DFT results

Formula & Space group & Case & Method & Remark & Result \\
\hline
InAl2GaP2Sb2 & Pm & - & MS0 & - & mean electron effective mass 0.18 m_e \\
GeIn2S2Te2 & R3m & with the lattice vectors of SnIn2S2Te2 & r2SCAN+rVV10 & without LO-TO splitting & highest zone-center phonon frequency 232 cm-1 \\
Be2Zn2Te3Se & Pm & - & MN12-L & - & hole mass (harmonic mean over directions) 0.360 m_e \\
In3Ga2P4Sb & R3m & - & DFT-LDA & - & formation energy -0.17 eV/atom \\
LaCr2SiGeC & P4mm & - & DFT (PBEsol) & doubtful: the cells may be in different spin or electronic states, so their differences needn't come from the stated change & highest zone-centre vibration of the computed cell 653.4 cm⁻¹ \\
Ag2CuSnS4 & I-4 & - & r2SCAN meta-GGA & - & formation energy -0.33 eV/atom \\
Ca2Pd3Cu & R-3m & - & r2SCAN meta-GGA & - & formation energy -0.63 eV/atom \\
Ga6N2P3As & P3m1 & - & DFT (PBEsol) & - & density of states within about 0.4 eV of the Fermi level 0.066 states/eV per atom \\
Ta3AgAu2 & C2/m & - & OFR2 & - & density of states within about 0.4 eV of the Fermi level 0.771 states/eV per atom \\
Rh4Pt & I4/m & - & MACE-MPA-0 (machine-learned potential) & - & formation energy -0.02 eV/atom \\
K2Li2ThO4 & C2/m & - & r2SCAN meta-GGA & - & static dielectric constant 10.0 \\
BePbN2 & I-42d & - & MACE-MPA-0 (machine-learned potential) & - & formation energy 0.05 eV/atom \\
TiSi2C3 & P3m1 & - & rSCAN & - & formation energy -0.26 eV/atom \\
ZrTi3Te8 & R-3m & - & rVV10 & - & formation energy -0.67 eV/atom \\
SnGe3 & P-4m2 & - & DFT (PBEsol) & without LO-TO splitting & highest zone-center phonon frequency 254 cm-1 \\
Sr6AsN & C2/m & - & CHGNet 0.3.0 (machine-learned potential) & without LO-TO splitting & highest zone-center phonon frequency 196 cm-1 \\